Computed values

r²SCAN run on Ti (P6_3/mmc, #194), freestanding [10-10]-oriented nanowire, 0.59 nm in diameter,, 8 atoms per repeat (remark: partly reconstructed from the ideal cut; magnetic here, unlike the bulk, perhaps spuriously; a lower magnetic state may have been missed) finished: density of states at the Fermi level = 0.391 states/(eV atom)
r2SCAN on PBEsol geometries run on amorphous Mo72Si18N10, melt-quenched (remark: a learned potential made the glass) finished: density of states at the Fermi level = 0.63 states/(eV atom)
RPBE on rescaled r2SCAN geometries run on Nb1 P1 (I4_1md, #109), freestanding 1.84 nm (100) film, 11 atomic layers (remark: functionals differ widely on its moments; another spin state competes) finished: density of states at the Fermi level = 0.242 states/(eV atom)
r2SCAN on PBEsol geometries run on amorphous Ta54Si36N10 (a-Ta54Si36N10), melt-quenched (remark: a learned potential made the glass) finished: density of states at the Fermi level = 0.44 states/(eV atom)
PBEsol + non-self-consistent spin-orbit coupling on rescaled r2SCAN geometries run on Al1 Nb3 (Pm-3n, #223), freestanding 1.5 nm (100) film, 11 atomic layers, both faces Al/Nb-terminated (remark: functionals differ widely on its moments) finished: density of states at the Fermi level = 1.29 states/(eV atom)
RPBE on rescaled r2SCAN geometries run on Pd1 Si1 (Pnma, #62), freestanding 0.52 nm (010) film, 3 atomic layers finished: density of states at the Fermi level = 0.376 states/(eV atom)
PBEsol on rescaled r2SCAN geometries run on Re (P6_3/mmc, #194), freestanding 4.02 nm (0001) film, 18 atomic layers (remark: a lower magnetic state may have been missed) finished: density of states at the Fermi level = 0.699 states/(eV atom)
LDA on PBEsol geometries run on NiSi (Pnma), randomly placed F atoms on Si sites, 3.1 per 100 lattice sites, or 6% of the Si sites (remark: a cell changed shape, which a film might not allow) finished: density of states at the Fermi level = 0.29 states/(eV atom)
PBEsol on rescaled r2SCAN geometries run on C1 W1 (P-6m2, #187), freestanding 1.28 nm (0001) film, 9 atomic layers, both faces W-terminated, with 6.8 O atoms/nm² adsorbed in an ordered layer on the top face finished: electronic density of states D(EF) per atom of the conducting material = 0.181 states/(eV atom)
r2SCAN on PBEsol geometries run on Rh (Fm-3m, #225), Hf randomly substituted for Rh, 2.9 per 100 lattice sites finished: density of states at the Fermi level = 1.1 states/(eV atom)
r²SCAN run on Mo1 P1 (P-6m2, #187), freestanding 0.65 nm (11-20) film, 4 atomic layers, with 5.6 O atoms/nm² adsorbed in an ordered layer on the top face (remark: a lower magnetic state may have been missed; magnetic here, unlike the bulk, perhaps spuriously; functionals differ widely on its moments; another spin state competes) finished: electronic density of states D(EF) per atom of the conducting material = 0.304 states/(eV atom)
RPBE on rescaled r2SCAN geometries run on As1 Nb1 (I4_1md, #109), freestanding 2.95 nm (001) film, 20 atomic layers, unlike faces with the top one Nb-terminated finished: density of states at the Fermi level = 0.276 states/(eV atom)
r²SCAN run on Si2 Ti1 (Cmcm, #63), freestanding [001]-oriented nanowire, 0.78 nm in diameter,, 12 atoms per repeat, as Ti4Si8 (remark: magnetic here, unlike the bulk, perhaps spuriously) finished: density of states at the Fermi level = 0.523 states/(eV atom)
LDA on PBEsol geometries run on Al1 Ni1 (Pm-3m, #221), Cu randomly substituted for Ni, 11.8 per 100 lattice sites, or 24% of the Ni sites finished: density of states at the Fermi level = 0.30 states/(eV atom)
PBEsol on rescaled r2SCAN geometries run on N1 Zr1 (Fm-3m, #225), freestanding [100]-oriented nanowire, 1.03 nm in diameter,, 32 atoms per repeat, as Zr16N16 finished: density of states at the Fermi level = 0.579 states/(eV atom)
PBEsol + non-self-consistent spin-orbit coupling on rescaled r2SCAN geometries run on N1 Ta2 (P-3m1, #164), freestanding 0.47 nm (01-11) film, 6 atomic layers, both faces Ta-terminated and cut 0.18 Å above the next N layer finished: density of states at the Fermi level = 0.503 states/(eV atom)
LDA on PBEsol geometries run on W (Im-3m, #229), Hf randomly substituted for W, 12.0 per 100 lattice sites finished: density of states at the Fermi level = 0.40 states/(eV atom)
RPBE on rescaled r2SCAN geometries run on ZrSi2 (Cmcm), free-standing 1.83 nm thick (001) film, 10 atomic layers finished: density of states at the Fermi level = 0.293 states/(eV atom)
GGA-PBEsol run on Al3 Sc1 (Pm-3m, #221), random distribution of interstitial boron, 12.0 per 100 lattice sites finished: density of states at the Fermi level = 0.37 states/(eV atom)
RPBE on rescaled r2SCAN geometries run on AuAl2 (Fm-3m), free-standing 1.7 nm thick (110) film, 8 atomic layers finished: density of states at the Fermi level = 0.348 states/(eV atom)
r²SCAN run on Si1 Ta2 (I4/mcm, #140), freestanding [100]-oriented nanowire, 0.45 nm in diameter,, 6 atoms per repeat, as Ta4Si2 finished: density of states at the Fermi level = 1.09 states/(eV atom)
r²SCAN run on Cu2Al3 (P-3m1), free-standing 1.14 nm thick (10-10) film, 10 atomic layers, both faces Al-terminated finished: density of states at the Fermi level = 0.283 states/(eV atom)
LDA on PBEsol geometries run on amorphous Ru48Al12C40 (a-Ru48Al12C40), melt-quenched (remark: some light atoms bonded to each other; a learned potential made the glass) finished: density of states at the Fermi level = 0.47 states/(eV atom)
GGA-PBEsol run on Co1 Si2 (Fm-3m, #225), Zn randomly substituted for Co, 2.9 per 100 lattice sites, or 9% of the Co sites finished: density of states at the Fermi level = 0.26 states/(eV atom)
PBEsol on rescaled r2SCAN geometries run on Ru (P6_3/mmc, #194), freestanding 2.99 nm (0001) film, 14 atomic layers, with 7.9 F atoms/nm² adsorbed in an ordered layer on the top face finished: electronic density of states D(EF) per atom of the conducting material = 0.917 states/(eV atom)
LDA on PBEsol geometries run on Al1 Cu1 (C2/m, #12), F randomly substituted for Cu, 6.0 per 100 lattice sites, or 12% of the Cu sites (remark: many defects may have changed form on relaxing) finished: density of states at the Fermi level = 0.23 states/(eV atom)
r2SCAN on PBEsol geometries run on amorphous Ta60C15N25 (a-Ta60C15N25), melt-quenched (remark: a learned potential made the glass) finished: density of states at the Fermi level = 0.37 states/(eV atom)
LDA on PBEsol geometries run on Al (Fm-3m), randomly placed Rh atoms on Al sites, 12.0 per 100 lattice sites finished: density of states at the Fermi level = 0.36 states/(eV atom)
r²SCAN run on Ru2 Si1 (Pnma, #62), freestanding [100]-oriented nanowire, 0.61 nm in diameter,, 12 atoms per repeat, as Ru8Si4 (remark: magnetic here, unlike the bulk, perhaps spuriously; functionals differ widely on its moments) finished: smearing-broadened DOS(EF) for an in-gap Fermi level = 0.230 states/(eV atom)